Ag(AsF6)F (001) (Pnma, #62), terminated by 2 F (out of AsF2) over F, As (out of AsF2) and F, from the bulk band edges; r²SCAN; electron affinity χ 8.80 eV